## Ti3Te5 in P-1, S substituting for Te (site 4 of 5), 1 in 20
HSE06 results
remark: doubtful: this method may have relaxed the cell to another structure than the given one
density of states within about 0.4 eV of the Fermi energy: 0.387 states/eV per atom

## Sc₅GaN₆ in C2/m, (010) face, t_film = 14.1 Å
r²SCAN results
ionization energy: 3.55 eV

## YRuRh₂C in Cmmm, silver at the rhodium position, 1/12 substitution
GGA-PBEsol results
substitution energy E_sub: 1.55 eV

## TaRhP in Pnma, arsenic at the phosphorus position, 1/8 substitution
HSEsol results
density of states within about 0.4 eV of the Fermi energy: 0.372 states/eV per atom

## CaCu3Ge4O12 in Im-3
B3LYP results
bulk modulus B: 217 GPa

## V3S2 in I4/mmm, sheet, 1 layer
PBEsol+DMFT results
largest paramagnetic-state d-shell local moment at long times: 0.181 μB
highest instantaneous on-site magnetic moment of the d electrons: 1.852 μB
quasiparticle mass enhancement: 1.266

## SrAg₂GaSi in I4mm, (100) face, t_film = 8.9 Å
PET-OMat-S (machine-learned potential) results
E_surf: 0.72 J/m2

## Pu2Ni2Sn in P4/mbm
HISS results
remark: not the ground state
theoretical bandgap: 0.00 eV

## HgI₂Cl in P1, tellurium at the iodine position (site 3 of 4), 1/16 substitution
PET-OMat-S+D3(BJ) (machine-learned potential) results
substitution energy E_sub: 1.35 eV

## Sr₂ZnNAs in P2₁/m, (010) face, t_film = 4.0 Å
HSE06 results
theoretical bandgap: 1.45 eV

## Ti₄MoC₄N in R-3m, neutral titanium-on-molybdenum antisite, pure-element reservoirs, 40-atom supercell
GGA-PBEsol results
E_f: -1.94 eV

## Ni₇Sn in P-6m2, neutral nickel monovacancy (site 1 of 3), 24-site supercell, μ_Ni at the Ni-rich limit
GGA-PBEsol results
E_f: 1.84 eV

## NiPbF₆ in R-3, (10-10) face, t_film = 4.5 Å
r²SCAN results
E_surf: 0.43 J/m2

## Sn₃TeSe₈, bismuth at the selenium position (next to 3 Sn) in a sheet, 1/24 substitution
LDA results
remark: doubtful
vacuum work function: 5.72 eV

## Ta₂W₂Mo in R-3m, (10-11) face, t_film = 11.3 Å
r²SCAN results
theoretical bandgap: 0.00 eV

## SrPd₂As₃P in Imm2
GGA-PBEsol results
remark: doubtful: the cell and its end members may not have kept one structure
mixing enthalpy with respect to I4/mmm SrPd₂P₄ and I4/mmm SrPd₂As₄: 14.53 meV per atom

## CsVP₂S₇ in C2, antimony at the phosphorus position, 1/6 substitution
optB88-vdW results
total magnetization of the cell: 4 μB
largest local spin magnetic moment μ_spin: 1.794 μB

## Y2FeC2 in C2/m, (010) surface, 10.0 Å film
HSE06 results
remark: doubtful: it includes the strain energy of another functional's geometry
E_surf: 1.15 J/m2

## IrNi5 in P-62m, (10-10) surface, 3.8 Å film
HSE03 results
density of states within about 0.2 eV of the Fermi energy: 0.310 states/eV per atom
DOS spin polarization near E_F: -13.72 %
largest local spin magnetic moment μ_spin: 1.296 μB

## Cd2HgZnS4 in Pmm2
r²SCAN results
lattice parameter a: 4.053 Å
length of lattice vector b: 8.165 Å
lattice parameter c: 5.783 Å

## CrIr₅ in P-62m, (10-10) face, t_film = 16.2 Å
r²SCAN results
remark: doubtful: the cells may be in different spin or electronic states, so their differences needn't come from the stated change
density of states within about 0.2 eV of the Fermi energy: 1.061 states/eV per atom

## ordered HfGe₀.₅Si₀.₅O₄ in Cmm2, niobium at the hafnium position (site 1 of 2), 1/8 substitution
r²SCAN results
total magnetization of the cell: 1 μB
largest local spin magnetic moment μ_spin: 0.427 μB

## In7GaAsSb7 in Cm, Te substituting for Sb (site 1 of 7), 1 in 21
PET-OMat-S (machine-learned potential) results
substitution energy E_sub: -0.35 eV

## ordered Ga₀.₅Al₀.₅As₀.₅Sb₀.₅ in Cm, germanium at the gallium position (site 1 of 3), 1/9 substitution
SevenNet-l3i5 (machine-learned potential) results
substitution energy E_sub: 0.86 eV